First-principles data

[r²SCAN] CaCuN in P42/mmc: mean Bader effective charge QB of Ca = 1.44 e, mean Bader effective charge QB of Cu = 0.22 e, mean Bader effective charge QB of N = -1.66 e
[r²SCAN] La₂Pd₃AgGa₄ in P4̄m2, no. 115: mean Bader effective charge QB of La = 1.60 e, mean Bader effective charge QB of Pd = -1.00 e, mean Bader effective charge QB of Ag = -0.53 e, mean Bader effective charge QB of Ga = 0.09 e
[r2SCAN+rVV10] La₄GeAs₂Te in P2/m, no. 10: mean Bader effective charge QB of La = 1.61 e, mean Bader effective charge QB of Ge = -1.74 e, mean Bader effective charge QB of As = -1.69 e, mean Bader effective charge QB of Te = -1.31 e
[r²SCAN] La₄Y₃In₄ in Immm, no. 71: mean Bader effective charge QB of La = 0.72 e, mean Bader effective charge QB of Y = 1.36 e, mean Bader effective charge QB of In = -1.73 e